Calculated properties

Sr4SnBiO (Cmcm) by r2SCAN+rVV10 → Sr–O nearest-neighbor distance 2.51 angstrom, Sr–Bi nearest-neighbor distance 3.39 angstrom, Sr–Sn nearest-neighbor distance 3.40 angstrom
LaCo2Ge2 (P4/nmm) by r2SCAN → Co–Ge nearest-neighbor distance 2.40 angstrom, La–Ge nearest-neighbor distance 3.19 angstrom
Pd3AuGa (P-1) by r2SCAN → Pd–Ga nearest-neighbor distance 2.50 angstrom, Au–Ga nearest-neighbor distance 2.68 angstrom
C15H14BrN2O3V (Pc) by r2SCAN+rVV10 → N–H nearest-neighbor distance 1.04 angstrom, H–C nearest-neighbor distance 1.08 angstrom, N–C nearest-neighbor distance 1.29 angstrom, C–O nearest-neighbor distance 1.31 angstrom, nearest-neighbour C–C distance 1.38 angstrom, V–O nearest-neighbor distance 1.62 angstrom
Au6In5 (Cmmm) by r2SCAN → nearest-neighbour Au–Au distance 2.66 angstrom, Au–In nearest-neighbor distance 2.77 angstrom
NaPa(AsO4)2 (I-4m2) by r2SCAN → As–O nearest-neighbor distance 1.69 angstrom, Pa–O nearest-neighbor distance 2.25 angstrom, Na–O nearest-neighbor distance 2.31 angstrom
Cs4Y2O4(O2) (C2/m) by r2SCAN → nearest-neighbour O–O distance 1.50 angstrom, Y–O nearest-neighbor distance 2.19 angstrom, Cs–O nearest-neighbor distance 2.79 angstrom
RbPbTbBr6 (P-31c) by r2SCAN+rVV10 → Tb–Br nearest-neighbor distance 2.81 angstrom, Pb–Br nearest-neighbor distance 3.02 angstrom, Rb–Br nearest-neighbor distance 3.37 angstrom
Y3Fe7Cu2 (R-3m) by r2SCAN → nearest-neighbour Fe–Fe distance 2.52 angstrom, Fe–Cu nearest-neighbor distance 2.53 angstrom, Y–Cu nearest-neighbor distance 2.95 angstrom, Y–Fe nearest-neighbor distance 2.95 angstrom
Cu2Al (Cmcm) by r2SCAN → nearest-neighbour Cu–Cu distance 2.53 angstrom, Cu–Al nearest-neighbor distance 2.54 angstrom
Pt2GeSi2 (P2_1/m) by r2SCAN → Pt–Si nearest-neighbor distance 2.38 angstrom, nearest-neighbour Si–Si distance 2.39 angstrom, Pt–Ge nearest-neighbor distance 2.49 angstrom
KAsO3 (P212121) by r2SCAN → As–O nearest-neighbor distance 1.64 angstrom, K–O nearest-neighbor distance 2.72 angstrom
C6H9NO5S (P2_1) by r2SCAN+rVV10 → H–O nearest-neighbor distance 0.99 angstrom, H–N nearest-neighbor distance 1.03 angstrom, C–H nearest-neighbor distance 1.08 angstrom, C–O nearest-neighbor distance 1.36 angstrom, nearest-neighbour C–C distance 1.38 angstrom, O–S nearest-neighbor distance 1.45 angstrom
Ca4MnNb3N8 (R-3m) by r2SCAN → Nb–N nearest-neighbor distance 2.15 angstrom, Mn–N nearest-neighbor distance 2.23 angstrom, Ca–N nearest-neighbor distance 2.39 angstrom
Rb2BaIrO5 (Immm) by r2SCAN → Ir–O nearest-neighbor distance 1.93 angstrom, Ba–O nearest-neighbor distance 2.85 angstrom, Rb–O nearest-neighbor distance 2.85 angstrom
La4AuSn (P2_1/m) by r2SCAN → La–Au nearest-neighbor distance 2.94 angstrom, nearest-neighbour La–La distance 3.26 angstrom, La–Sn nearest-neighbor distance 3.34 angstrom
Zr4Co (I4/m) by r2SCAN → Zr–Co nearest-neighbor distance 2.78 angstrom
Ni4PtCu15 (P4/mmm) by r2SCAN → nearest-neighbour Cu–Cu distance 2.50 angstrom, Ni–Cu nearest-neighbor distance 2.50 angstrom, Pt–Cu nearest-neighbor distance 2.54 angstrom
CaCuP2 (Cmcm) by r2SCAN → Cu–P nearest-neighbor distance 2.31 angstrom, Ca–P nearest-neighbor distance 2.93 angstrom
RaSr2As2 (P-3m1) by r2SCAN+rVV10 → Sr–As nearest-neighbor distance 3.09 angstrom, Ra–As nearest-neighbor distance 3.60 angstrom
Ba4ZrOs3O12 (R-3m) by r2SCAN → Os–O nearest-neighbor distance 1.98 angstrom, Zr–O nearest-neighbor distance 2.08 angstrom, Ba–O nearest-neighbor distance 2.81 angstrom
KCu2F5 (Imma) by r2SCAN+U → Cu–F nearest-neighbor distance 1.87 angstrom, K–F nearest-neighbor distance 2.71 angstrom
CaSmCuO3Cl (P4/nmm) by r2SCAN+U → Cu–O nearest-neighbor distance 1.95 angstrom, Sm–O nearest-neighbor distance 2.29 angstrom, Ca–O nearest-neighbor distance 2.47 angstrom, Cu–Cl nearest-neighbor distance 2.71 angstrom
ordered Mg0.5Zn0.5Pt (P4/mmm) by r2SCAN → Pt–Zn nearest-neighbor distance 2.65 angstrom, Mg–Pt nearest-neighbor distance 2.75 angstrom
Co4CuGa11 (P2/m) by r2SCAN → Co–Ga nearest-neighbor distance 2.27 angstrom, Co–Cu nearest-neighbor distance 2.47 angstrom
C18H16S2 (P-1) by r2SCAN+rVV10 → C–H nearest-neighbor distance 1.08 angstrom, nearest-neighbour C–C distance 1.34 angstrom, C–S nearest-neighbor distance 1.72 angstrom
Cs4B2O5 (Cm) by r2SCAN → B–O nearest-neighbor distance 1.36 angstrom, Cs–O nearest-neighbor distance 2.88 angstrom
Pd6AlSb2 (P-62m) by r2SCAN → Pd–Al nearest-neighbor distance 2.51 angstrom, Pd–Sb nearest-neighbor distance 2.65 angstrom
Rh2VSi (Cmcm) by r2SCAN → Rh–Si nearest-neighbor distance 2.44 angstrom, Rh–V nearest-neighbor distance 2.63 angstrom
Mn6Co5Ni (Immm) by r2SCAN → Mn–Co nearest-neighbor distance 2.46 angstrom, Mn–Ni nearest-neighbor distance 2.49 angstrom
Co3Rh (Pmmn) by r2SCAN → nearest-neighbour Co–Co distance 2.47 angstrom, Co–Rh nearest-neighbor distance 2.54 angstrom
Fe5Ge2 (P6_3cm) by r2SCAN → Fe–Ge nearest-neighbor distance 2.43 angstrom, nearest-neighbour Fe–Fe distance 2.47 angstrom